formula; space group; system; method; remark; result
W-site Zr paired with a neighbouring Se vacancy in free-standing ML 2H-WSe2; -; -; rev-vdW-DF2; not checked against measurements; complex binding energy for neutral pair from neutral constituents (positive means attraction) 0.19 eV
free-standing monolayer 2H-MoS2 with V replacing Mo beside a missing S atom; -; -; rev-vdW-DF2; not checked against measurements; complex binding energy for neutral pair from neutral constituents (positive means attraction) 0.25 eV
Mo-site Zr paired with a neighbouring Se vacancy in free-standing ML 2H-MoSe2; -; -; HSE06 hybrid DFT; not checked against measurements; complex binding energy for neutral pair from neutral constituents (positive means attraction) 0.36 eV
V_Mo with a neighbouring H adatom in free-standing 1L 2H-MoTe2; -; -; r2SCAN+rVV10; "the same atoms are lower as another defect; not checked against measurements"; complex binding energy for neutral pair from neutral constituents (positive means attraction) 1.55 eV
ZrSi2; Cmcm; Zr on Si's site paired with one Si vacancy; r2SCAN meta-GGA; not checked against measurements; complex binding energy for Si vacancy and Zr on Si's site (positive means attraction) 0.80 eV
single-layer h-BN (no substrate) with Al_B next to V_N; -; -; rev-vdW-DF2; not checked against measurements; complex binding energy for neutral pair from neutral constituents (positive means attraction) 2.99 eV
Mn on W's site beside an adatom of H in free-standing monolayer 2H-WS2; -; -; rev-vdW-DF2; not checked against measurements; complex binding energy for neutral pair from neutral constituents (positive means attraction) 1.17 eV